## RuO2 (Pa-3)
r2SCAN meta-GGA results
density: 7.76 g/cm^3
decomposition energy ΔE_d (compound minus competing phases): 74 meV per atom
cohesive energy (E_coh): 5.11 eV/atom
total DOS at the Fermi energy: 0.41 per eV per atom
experiment: RuO2 (P42/mnm): density = 7.06 g/cm³, cohesive energy = 5.02 eV per atom (heats of formation)

## HfO2 (Pbcn)
r2SCAN+rVV10 results
density: 9.59 g/cm^3
cohesive energy (E_coh): 7.96 eV/atom
experiment: HfO2 (phase not stated): density = 10.2 g/cm³, cohesive energy = 7.815 eV per atom (heats of formation)

## hexagonal Fe6Nb7B8 (P6/m)
r2SCAN meta-GGA results
density: 7.78 g/cm^3
decomposition energy ΔE_d (compound minus competing phases): 65 meV per atom
cohesive energy (E_coh): 6.37 eV/atom
total DOS at the Fermi energy: 0.31 per eV per atom

## tetragonal GaMnLa (P4/nmm)
r2SCAN meta-GGA results
density: 6.18 g/cm^3
decomposition energy ΔE_d (compound minus competing phases): -5 meV per atom
cohesive energy (E_coh): 3.80 eV/atom
total DOS at the Fermi energy: 0.45 per eV per atom

## monoclinic MoTa2N5 (C2)
r2SCAN meta-GGA results
density: 8.97 g/cm^3
decomposition energy ΔE_d (compound minus competing phases): 108 meV per atom
cohesive energy (E_coh): 6.59 eV/atom

## Fe8Ge2Si9 (Cmmm)
r2SCAN meta-GGA results
density: 6.22 g/cm^3
decomposition energy ΔE_d (compound minus competing phases): 107 meV per atom
cohesive energy (E_coh): 4.73 eV/atom
total DOS at the Fermi energy: 0.21 per eV per atom

## orthorhombic Bi3Sn2Ag (Imm2)
r2SCAN+rVV10 results
density: 7.32 g/cm^3
decomposition energy ΔE_d (compound minus competing phases): 177 meV per atom
cohesive energy (E_coh): 2.78 eV/atom
total DOS at the Fermi energy: 0.18 per eV per atom

## cubic RuTiSrKO6 (F-43m)
r2SCAN meta-GGA results
density: 5.20 g/cm^3
cohesive energy (E_coh): 5.50 eV/atom
total DOS at the Fermi energy: 0.046 per eV per atom

## ScFe (Fd-3m)
r2SCAN meta-GGA results
density: 4.80 g/cm^3
decomposition energy ΔE_d (compound minus competing phases): 48 meV per atom
cohesive energy (E_coh): 4.42 eV/atom
total DOS at the Fermi energy: 0.77 per eV per atom

## cubic Mn4Ta3Zr (Im-3m)
r2SCAN meta-GGA results
density: 12.22 g/cm^3
decomposition energy ΔE_d (compound minus competing phases): 91 meV per atom
cohesive energy (E_coh): 5.35 eV/atom

## RuV2O7 (Cmcm)
r2SCAN+rVV10 results
density: 3.81 g/cm^3
cohesive energy (E_coh): 5.73 eV/atom

## monoclinic Mo3Cr2N6 (Cm)
r2SCAN meta-GGA results
density: 7.19 g/cm^3
decomposition energy ΔE_d (compound minus competing phases): -58 meV per atom
cohesive energy (E_coh): 5.51 eV/atom

## monoclinic MnLi12O7 (C2)
r2SCAN+U results
density: 2.40 g/cm^3
decomposition energy ΔE_d (compound minus competing phases): 21 meV per atom

## Ca2Pd2O5 (P21/c)
r2SCAN meta-GGA results
density: 5.49 g/cm^3
decomposition energy ΔE_d (compound minus competing phases): 79 meV per atom
cohesive energy (E_coh): 4.70 eV/atom

## monoclinic zirconium(IV) carbonate (C2/c)
r2SCAN+rVV10 results
density: 2.75 g/cm^3
cohesive energy (E_coh): 6.43 eV/atom

## rhombohedral VAl2Li2O5 (R3m)
r2SCAN+U results
density: 3.88 g/cm^3
decomposition energy ΔE_d (compound minus competing phases): 91 meV per atom

## monoclinic TaMnBaO5 (C2/m)
r2SCAN+U results
density: 7.31 g/cm^3
decomposition energy ΔE_d (compound minus competing phases): 46 meV per atom

## orthorhombic Ir3Ru2Ti3Si2O20 (Cmm2)
r2SCAN+U results
density: 7.22 g/cm^3
decomposition energy ΔE_d (compound minus competing phases): 66 meV per atom
total DOS at the Fermi energy: 0.18 per eV per atom

## monoclinic NaVSO4F2 (P2_1/c)
r2SCAN+U results
density: 3.22 g/cm^3
decomposition energy ΔE_d (compound minus competing phases): 15 meV per atom

## CaFeCuAs2 (P3m1)
r2SCAN meta-GGA results
density: 5.27 g/cm^3
decomposition energy ΔE_d (compound minus competing phases): 33 meV per atom
cohesive energy (E_coh): 3.85 eV/atom
total DOS at the Fermi energy: 0.24 per eV per atom

## MgSc2ZrO6 (R3)
r2SCAN meta-GGA results
density: 4.31 g/cm^3
decomposition energy ΔE_d (compound minus competing phases): 49 meV per atom
cohesive energy (E_coh): 6.85 eV/atom

## ScPS4 (P-1), no spin
r2SCAN+rVV10 results
density: 2.45 g/cm^3
cohesive energy (E_coh): 4.42 eV/atom

## monoclinic MoZrO5 (P2_1/c)
r2SCAN+rVV10 results
density: 4.64 g/cm^3
decomposition energy ΔE_d (compound minus competing phases): 74 meV per atom
cohesive energy (E_coh): 6.50 eV/atom

## trigonal ordered Sc0.2In0.8N (P3m1)
r2SCAN meta-GGA results
density: 6.23 g/cm^3
decomposition energy ΔE_d (compound minus competing phases): 55 meV per atom
cohesive energy (E_coh): 4.22 eV/atom